We ran r2SCAN+rVV10 on TiSb$_2$O$_5$ (Imm2) and found that its calculated E$_g$ is 1.2 eV.
We ran HSE06 on Mg2Zn3Se5 (R3m) and found that its calculated smallest valence-to-conduction band separation at the same k-point is 2.64 eV.
We ran PBEsol on PdAlSi (F-43m) and found that its calculated density is 5.57 g/cm3 and its Fermi-level density of states is 0.33 per eV per atom.
When NbO$_2$I (Pnma) is calculated with r2SCAN+D4, the enthalpy of formation is -2.2 eV per atom.
We ran PET-OMAD, Reuss's bound at 300 K (on a structure that the potential relaxed and DFT didn't) on SrPtP2 (P2/m) and found that its Reuss bulk modulus at 300 K from a machine-learning interatomic potential is 63 GPa.
We ran HSE06 on Cs$_2$HgTiCl$_6$ (Fm-3m) and found that its calculated E$_g$ is 1.3 eV.
When Mg$_2$In (Pnma) is calculated with r²SCAN, the width of the photon-energy interval showing hyperbolic behaviour is 0.00 eV, the chroma √(a*² + b*²) is 1, the L* is 94, the redness (a*) is 0.00, the b* is 1 and the minimum principal-axis plasma energy ħω_p,min is 6.39 eV.
When Sr$_4$Bi$_3$ (I-43d) is calculated with r2SCAN+rVV10, the enthalpy of formation is -1.1 eV per atom.
When CaZn2N2 (P-3m1) (temperature: 300, mass of: Ca, mass: 173.0) is calculated with Boltzmann equation in PET-MAD, on a structure that the potential relaxed and DFT didn't, with Ca's mass set to 173, the orientationally averaged κ$_{ph}$ at T = 300 K from the BTE with a machine-learned force field and an artificial mass for one element is 7.95 W m⁻¹ K⁻¹, the largest eigenvalue of the κ$_l$ tensor at 300 K (Peierls–Boltzmann equation, machine-learned force field, mass of one species rescaled) is 8.78 W m⁻¹ K⁻¹, the lattice thermal conductivity along the least conductive direction at 300 K (BTE, machine-learned potential, atomic mass of one element changed) is 6.30 W m⁻¹ K⁻¹, the κ$_{lat}$ anisotropy (max/min) at 300 K from the phonon BTE using an ML potential, with mass substitution on one element is 1.39, the isotopically pure κ$_{lat}$ at 300 K (orientational average, phonon BTE, machine-learned force field, mass substitution on one element) is 8.23 W m⁻¹ K⁻¹ and the phonon ⟨Γ/ω⟩ at 300 K (MLIP, BTE, modified mass for one element) is 2.4 %.
When MgSiH$_6$ (R-3) is calculated with r²SCAN, the calculated density is 1.42 g/cm3 and the atomisation energy per atom is 2.57 eV per atom.
When LiScS$_2$ (I4$_1$/amd) is calculated with r²SCAN, the enthalpy of formation is -2.0 eV per atom.
We ran r²SCAN on yttrium bismuth copper sulfide (YBiCu₂S₄) (#156) and found that its calculated smallest valence-to-conduction band separation at the same k-point is 0.77 eV.
When ScSiB3O8 (P21/c) is calculated with r²SCAN, the atomic volume is 9 Å³ per atom.
We ran r²SCAN on Cs$_2$Pd$_3$S$_4$ (Fmmm) and found that its calculated density is 4.87 g/cm3, its energy relative to the most stable decomposition products is -97 meV atom⁻¹ and its atomisation energy per atom is 3.73 eV per atom. As measured, Cs2Pd3S4 (C2/m) has a density of 5.07 g/cm³ (X-ray).
When Lu2AlSi2 (Immm) is calculated with PBEsol, the electrical resistivity anisotropy ratio (max/min) is 2.74, the smallest principal value of the phonon-limited resistivity tensor at 300 K is 13.57 μΩ cm, the square-wire resistivity ρ (w = 8 nm, T = 300 K) is 21.6 μΩ cm, the electron momentum relaxation time at 300 K (Drude model) is 12.0 fs, the Drude plasma frequency ω$_p$ from PBEsol is 4.42 eV and the Ziman resistivity ρ$_e$-ph at T = 77 K is 2.66 μΩ cm.
We ran GW (G₀W₀@r2SCAN) on KClO$_2$ (Cmcm) and found that its calculated E$_g$ is 6.0 eV.